{"formula": "AlN", "sg": "P63mc", "case": "wurtzite structure, in compression along [0001], other stresses relaxed", "xc": "DFT-r2SCAN", "compressive Cauchy stress at a compressive strain of 9% [GPa]": 18.1, "compressive Cauchy stress at a compressive strain of 9.5% [GPa]": 17.9, "compressive Cauchy stress at a compressive strain of 10% [GPa]": 17.4}
{"formula": "Ag", "sg": "Fm-3m", "case": "interstitial N", "xc": "DFT-r2SCAN", "relaxation volume V_rel calculated with a supercell of 216 lattice sites [Å3]": 12.1, "distance from the point-defect atom to the closest silver atom [Å]": 2.20, "Bader charge of the N defect atom [e]": -1.04}
{"formula": "the gas-phase dissociative ionization e⁻ + Ta(NtBu)(NH2) → Ta(NtBu) + NH2⁺ + 2 e⁻", "xc": "PBE0-D3(BJ)//ωB97X-D3(BJ)", "remark": "not checked against measurements", "thermochemical threshold Eth(0 K) [eV]": 15.19}
{"formula": "solid W(C11H19N2)2(NtBu)2 (C11H19N2 has SMILES CC(C)(C)c1cc(C(C)(C)C)[n-]n1)", "case": "molecular crystal, sp. gr. P21/c, Z(primitive) = 4", "xc": "rev-vdW-DF2", "remark": "this method missed its lab check on differences between like compounds; this functional's sublimation energies depend on the pseudopotentials", "static sublimation energy without vibrational contributions [kJ/mol]": 152.1, "estimated sublimation enthalpy ΔH_sub at 298 K (static ΔE_sub − 2RT) [kJ/mol]": 147.2, "E_coh (relative to isolated molecules at the in-crystal geometry) [kJ/mol]": 157.7, "energy change on relaxing an isolated molecule from its crystal geometry [kJ/mol]": -5.6}